Ti3MoCN3 [R3m] was studied in PET-MAD-S 1.6 (machine-learned potential), where its bulk elastic modulus equals 262 GPa. Be2AuGaSe4 [I-42m] was studied in PBEsol, where its directionally averaged hole effective mass (harmonic mean) equals 0.263 m_e, its polycrystalline shear modulus in the Voigt-Reuss-Hill approximation equals 31.42 GPa, its aggregate Young's modulus Y (VRH) equals 82.46 GPa, its elastic stiffness coefficient c11 equals 101.0 GPa and its elastic stiffness coefficient c12 equals 56.44 GPa. Within PBEsol, HfRhPtAu [Pmmm] is found to have an average DOS within approximately ±0.2 eV of the Fermi level of 0.087 states/eV per atom, a polycrystalline shear modulus in the Voigt-Reuss-Hill approximation of 109.5 GPa, an aggregate Young's modulus Y (VRH) of 283.7 GPa, a Poisson's ratio from the Hill-averaged bulk and shear moduli of 0.296, a longitudinal sound velocity vl (polycrystalline) of 4.634 km s⁻¹ and a polycrystalline transverse sound velocity of 2.495 km s⁻¹. Within r²SCAN50, PbHg3Te4 [P-43m] is found to have a calculated smallest direct gap of 2.957 eV.